{"formula": "amorphous ZrN₀.₁₉O₁.₇₁/SiGe₃ interface", "xc": "DFT-r2SCAN", "remark": "a learned potential made the glass; this method failed its lab check", "density ρ of the insulating film [g cm⁻³]": 5.186, "ε_∞ of the gate dielectric": 4.748}
{"formula": "lanthanum hexaboride/aluminum arsenide (110) contact", "xc": "DFT-r2SCAN", "areal energy density of the interface [J m-2]": 1.43}
{"formula": "PtCoO2 on 4H-SiC(000-1)", "xc": "r2SCAN with HSE06 band edges", "remark": "this method failed its lab check", "electron barrier height [eV]": 1.58, "hole barrier height [eV]": 1.56}
{"formula": "Hg₀.₂₅Mg₀.₇₅Se₀.₈₁₂₅Te₀.₁₈₇₅/In₀.₀₆₂₅Al₀.₆₈₇₅Ga₀.₂₅Sb heterostructure, (110) orientation, at the in-plane lattice constant of GaSb", "xc": "HSE06 + spin-orbit coupling", "valence band lineup (Hg₀.₂₅Mg₀.₇₅Se₀.₈₁₂₅Te₀.₁₈₇₅ measured from In₀.₀₆₂₅Al₀.₆₈₇₅Ga₀.₂₅Sb) [eV]": -1.493, "calculated bandgap of Hg₀.₂₅Mg₀.₇₅Se₀.₈₁₂₅Te₀.₁₈₇₅ [eV]": 1.947, "calculated bandgap of In₀.₀₆₂₅Al₀.₆₈₇₅Ga₀.₂₅Sb [eV]": 1.265}
{"formula": "Bi₂TeO₆ (110)/beryllium oxide (101̄0)", "xc": "r2SCAN+rVV10 with HSE06 band edges", "valence band lineup (Bi₂TeO₆ measured from BeO) [eV]": 0.96, "conduction band lineup (Bi₂TeO₆ measured from BeO) [eV]": -5.67}
{"formula": "InGaAs₂ (001) [zincblende (100)]/cubic cadmium sulfide (100), coincidence cell 2", "xc": "DFT-HSE06", "remark": "not checked against measurements", "valence band lineup (InGaAs₂ measured from CdS) [eV]": 1.20, "conduction band lineup (InGaAs₂ measured from CdS) [eV]": -0.32}
{"formula": "Ca3W on amorphous Al2O3", "xc": "r2SCAN with HSE06 band edges", "remark": "a learned potential made the glass; doubtful", "hole barrier height [eV]": 5.106}
{"formula": "zinc germanium arsenide (100)/magnesium germanium phosphide (001)", "xc": "r2SCAN+rVV10 with HSE06 band edges", "remark": "not checked against measurements", "valence band lineup (ZnGeAs₂ measured from MgGeP₂) [eV]": 0.76, "conduction band lineup (ZnGeAs₂ measured from MgGeP₂) [eV]": -0.31}